First-principles data

crystal & case & theory & remark & E$_{ads}$ of the molecule (negative = bound) [eV] \\
\hline
methyl-terminated amorphous SiO$_2$ (model SiOCH, 2.8 Si-CH$_3$ nm⁻² and 1.4 OH nm⁻²) with MoF$_6$ chemisorbed via O-H* + MoF$_6$ → O-MoF$_5$* + HF & H2 adsorbed, lateral cell area: 1.45 nm² & r2SCAN+rVV10 & not checked against measurements; one patch of a glass that a learned potential made; the slab may have a lower form & -0.08 \\
bare W(110) & triisobutylaluminium adsorbed, 1.48 nm² cell & optB88-vdW//r2SCAN+rVV10 & not checked against measurements & -2.54 \\
clean ruthenium (0001) surface & bis(ethylcyclopentadienyl)ruthenium adsorbed on a full inhibitor layer of hexamethyldisilazane (bound by SiMe3(NHSiMe3) → Si2C6H18N* + ½ H2; 1.9 per nm²), lateral cell area: 1.57 nm² & rev-vdW-DF2//r2SCAN+rVV10 & not checked against measurements & -0.63 \\
amorphous Al$_2$O$_3$ film surface with an areal OH density of 7.2/nm² & MoO2Cl2 adsorbed on a full inhibitor layer of 1-octanethiol (bound by OctSH + OH* → C8H17S* + H2O; 4.5 per nm²), less one molecule per cell,, lateral cell area: 1.11 nm² & rev-vdW-DF2//r2SCAN+rVV10 & not checked against measurements; includes a rearrangement of the surface; one patch of a glass that a learned potential made; the slab has a lower form & -0.72 \\
amorphous Si$_3$N$_4$ with 4.3 NH$_2$ and 4.3 NH per 100 Å² of surface & (cyclopentadienyl)tris(dimethylamido)hafnium adsorbed on a full inhibitor layer of butyltrihydroxysilane (bound by Si(nBu)(OH)3 + NH2* → SiC4H11O3* + NH3; 3.4 per nm²), lateral cell area: 1.16 nm² & rev-vdW-DF2//r2SCAN+rVV10 & not checked against measurements; one patch of a glass that a learned potential made; the slab has a lower form & -0.62 \\
amorphous HfO$_2$ film surface with an areal OH density of 6.7/nm² & 2,2,6,6-tetramethyl-3,5-heptanedione (enol) adsorbed, lateral cell area: 2.39 nm² & rev-vdW-DF2//r2SCAN+rVV10 & not checked against measurements; one patch of a glass that a learned potential made & -1.34 \\